oxidative attack by aqueous H₂O₂ on the Ge–H bond of the Ge model cluster GeH(GeH₃)F-H, 1 M etchant, +3 explicit H2O, multi-step oxidation by ωB97M-V/C-PCM//B3LYP-D4 (remark: this method missed its lab check; the change with temperature is unreliable; probably too high, as this functional overestimates saddles with a long O-O bond; ωB97M-V's barriers for Ge and SiGe are far above those from measured etch rates) -> log₁₀(k_TST/s⁻¹) per bond (80 °C, [etchant] = 1 M) -11.4
CaF2 [Fm-3m], Ta on Ca's site by DD-RSH-CAM (remark: this charge state isn't settled) -> distance between Ta and its nearest neighbor F in the -1 charge state 2.04 angstrom, magnitude of the Ta displacement from its lattice site for defect charge -1 0.65 angstrom, distance between Ta and its nearest neighbor F in the -2 charge state 2.08 angstrom, magnitude of the Ta displacement from its lattice site for defect charge -2 0.91 angstrom, distance between Ta and its nearest neighbor F in the -3 charge state 2.23 angstrom, magnitude of the Ta displacement from its lattice site for defect charge -3 0.32 angstrom
intermediate species in Ge–Si bond rupture through attack of OH⁻ on Ge(SiH₃)₃-SiH₃ (a molecular model of SiGe) in aqueous medium, 3 further explicit waters, etchant at 1 mol/L, direct path with no adduct; at this point: with the bond broken and a new group on the center by B3LYP-D4/C-PCM -> Ge–Si distance to the leaving group 4.022 angstrom, length of the new Ge-O bond 1.856 angstrom, ∠(new ligand–central atom–leaving group) 53 deg
clean CoSi₂(111) surface with Si–Co–Si trilayer termination, surface Co atom (bonded to 7 Si, and to Si of the adsorbate; 0.5 Å below the adsorbate-free surface's top heavy atom) beside intact adsorbed SiF2, adsorbed at an areal density of 0.91/nm² by PBEsol ΔSCF on r2SCAN+rVV10 geometries (remark: its lab check passed, but had no case like this; its calibration, in a metal, may not carry over) -> cobalt 2p3/2 electron binding energy below the Fermi level after calibration against a single experimental peak 778.61 eV
CH₃CHCH₂* → CH₃CCH₂* + H* on the Al-terminated RuAl(100) surface by RPBE//rev-vdW-DF2 (remark: not checked against measurements) -> reaction energy at infinite separation of the adsorbed species 0.36 eV
tantalum trialuminide [I4/mmm], cleavage along the (001) plane, D022 structure, cut between atomic planes 2.12 Å apart, with Al outermost on one side and Ta and Al on the other by r2SCAN (remark: not checked against measurements) -> relaxed cleavage energy (sum over both faces, 1×1 cell) 4.45 J m⁻², unrelaxed cleavage energy (total for both faces) 4.66 J m⁻², ideal cleavage strength (rigid separation) 31.0 GPa, opening δ at σ_max 0.65 angstrom, unrelaxed work of separation per bond broken 0.53 eV
gaseous MnI3, name: manganese triiodide by CCSD(T)//ωB97X-D3(BJ) (remark: not checked against measurements) -> IP_ad (cation rearranges during geometry optimization) 8.42 eV, adiabatic EA 4.62 eV
intermediate complex in the ligand exchange MoCl₄ + AlH₃ → MoHCl₃ + AlH₂Cl in the gas phase, multiplicity = 3, bonds present: both old and new by ωB97M-V//ωB97X-D3(BJ) (remark: not checked against measurements) -> relative enthalpy at 298 K (vs. separated reactants) -114.1 kJ/mol
monoclinic hafnium oxide, fluorine substitutional on oxygen, charge 0, spin 1/2, on the O site with 3 Hf at a mean 2.08 Å, about C1 symmetry, nucleus: Hf with 7 O at 2.06 to 2.28 Å, 3.27 Å from the atom with the most spin by PBEsol on HSE06 geometries (remark: hardly checked against measurements for such a metal; the orbital term is left out, and may be large; the isotropic part lacks core polarization) -> ¹⁷⁷Hf isotropic hyperfine parameter a_iso -0.18 MHz, b(¹⁷⁷Hf) in A∥ = a + 2b 2.56 MHz
HF₂⁻-mediated Si–O bond scission in the SiO₂ model cluster SiF₃-OSi(OH)₂F in water, associative attack at 1 molar etchant, with 3 more water molecules included explicitly by r2SCAN-D4/SMD//B3LYP-D4 (remark: this method missed its lab check) -> reactant-complex free energy at 25 °C, referenced to the free reactants -11.9 kJ/mol, relative Gibbs energy of TS1 (Si-F bond forming and H transfer, 25 °C, separated reactants taken as zero) -4.4 kJ/mol, ΔG of the first intermediate (adduct) vs. separated reactants at 25 °C -46.2 kJ/mol, Gibbs free energy ΔG at 25 °C of the second transition state, in which the Si–F bond forms and hydrogen is transferred, referenced to infinitely separated reactants -23.5 kJ/mol, ΔG of the second intermediate vs. separated reactants (adduct, 25 °C) -50.5 kJ/mol, ΔG(separated reactants → adduct IM3) at 25 °C -57.5 kJ/mol
formation of the loosely bound complex ZnCl(AsH₃)⁻ and a free Cl atom by DEA to ZnCl₂(AsH₃) in the gas phase by ωB97M-V//ωB97X-D3(BJ) (remark: not checked against measurements) -> reaction threshold energy from thermochemistry at 0 K 2.34 eV
amorphous gallium zinc oxide with an atomic Ga:Zn ratio of 2:1, O atom (bonded to 2 Ga and 2 Zn; 3.98 Å from the defect) at an O vacancy (charge 0; the missing O was bonded to 3 Ga; nearest metals Ga at 1.4 Å, Ga at 1.6 Å, Ga at 2.3 Å, Zn at 3.2 Å and Ga at 3.3 Å) by r2SCAN (remark: not checked against measurements; a learned potential made the glass; with the core hole its sign may differ) -> O 1s binding energy shift without final-state effects, relative to the O average in the defect-free film -0.01 eV, initial-state O 1s core-level binding energy shift relative to the same atom in the defect-free structure 0.13 eV
gallium nitride, iridium substitutional on gallium, M_tot = 0 μ_B at q = +2, M_tot = 1 μ_B at q = +1 by HSE06 (remark: such values missed their lab check) -> photoluminescence linewidth at 0 K for recombination of a conduction-band electron with the defect in charge state +2 0.43 eV, emission bandwidth at 0 K for hole capture by a center of charge +1 0.41 eV
dizirconium silicide [I4/mcm], oxygen displaced off-center from the silicon lattice site by r2SCAN -> relaxation volume in a 192-site supercell -2.7 Å³, shortest defect–Zr distance 2.13 angstrom, off-center displacement of the O defect atom 0.96 angstrom
clean Mo(110), reaction Ta(NtBu)(NMe2)3 → Ta(NMe2)3* + NtBu* (Ta(NtBu)(NMe2)3 = (tert-butylimido)tris(dimethylamido)tantalum), lateral cell area: 1.12 nm² by optB88-vdW//r2SCAN+rVV10 (remark: r2SCAN+rVV10 missed its lab check on barriers; crowded by its periodic images) -> Ea from the adsorbed state 0.79 eV, energy of the transition state with respect to the separated reactants -2.91 eV
the gas-phase dissociation Rh(acac)2⁻ → Rh(acac) + acac⁻, acac: acetylacetonato by ωB97M-V//ωB97X-D3(BJ) (remark: not checked against measurements; a ground state's spin is unsure; spin-contaminated) -> D(0 K) 2.66 eV
β-gallium oxide [C2/m], carbon substitutional on oxygen, at the O site with 3 Ga neighbors (average distance 1.91 Å), spin moment 0 μB in the +2 charge state and 1 μB in the +1 charge state, with the +1 charge state in a metastable structure by HSE06 (remark: one charge is never the lowest (negative U); such energies were too low in their lab check) -> classical (Franck-Condon) emission energy for radiative electron capture at charge +2 0.11 eV, vertical defect-to-conduction-band transition energy, initial charge +1 2.80 eV
free-standing rock-salt (Fm-3m) MgO(100) slab with 8 cation layers, 2×2 cell, with 1 × (O replaced by 2 F) on each face per 35 Å² cell by r2SCAN+rVV10 (remark: not checked against measurements) -> σ_surf along the 5.92 Å cell vector (tension-positive convention) 1.33 N/m, tension-positive surface stress at right angles to the cell's 5.92 Å side 4.72 N/m, abs. shear surface stress (along the 5.92 Å cell axis) 0.00 N/m
gaseous GeMe(NH2)2, name: diamido(methyl)germanium by ωB97X-D3(BJ) -> Hirshfeld atomic charge of Ge 0.32 e, total Hirshfeld charge of the methyl group -0.08 e, net Hirshfeld charge per NH₂ group -0.12 e, spin population (Hirshfeld) of the germanium atom 0.61, sum of Hirshfeld atomic spin populations over the methyl ligand 0.13, spin population on each amido ligand from Hirshfeld analysis 0.12
an isolated pair of neutral S and Sn atoms, lowest electronic state found, positive if the Sn end is positive by scalar-relativistic r2SCAN -> dipole moment function μ(R) at R = 0.25 Å -0.35 D, dipole moment function μ(R) at R = 0.3 Å -1.90 D, dipole moment function μ(R) at R = 0.35 Å -2.38 D, dipole moment function μ(R) at R = 0.4 Å -2.67 D, dipole moment function μ(R) at R = 0.45 Å -2.61 D, dipole moment function μ(R) at R = 0.5 Å -1.99 D
Ge in place of one Ni atom 4.2 Å below the Al/Ni-terminated NiAl(110) surface by rev-vdW-DF2 -> Ge height above the topmost atoms of the clean surface -4.04 angstrom, off-site relaxation distance of germanium 0.11 angstrom, nearest-neighbor Ge–Al distance 2.58 angstrom, nearest-neighbor Ge–Ni distance 2.76 angstrom, Bader charge on Ge -1.38 e, largest atomic displacement in the host lattice 0.22 angstrom
gas-phase dissociation MoMeCl⁻ → MoMe + Cl⁻ by ωB97M-V//ωB97X-D3(BJ) (remark: not checked against measurements) -> D(0 K) 1.99 eV
layer-ordered wurtzite AlN with In on 16.7% of cation sites, all in every second (0001) cation layer, no external stress, supercell composition Al₄₀In₈N₄₈ by PBEsol -> ε11^S (static, ⊥ c) 8.99, static k value along c at fixed strain 10.28
cubic boron arsenide [F-43m], phosphorus interstitial defect, in the most stable geometry along its diffusion pathway by HSE06 (remark: not checked against measurements) -> relaxation volume in charge state -1 with the Fermi level at the valence band maximum 21.7 Å³, Ω_rel for q = -1 with EF at the conduction-band minimum 22.8 Å³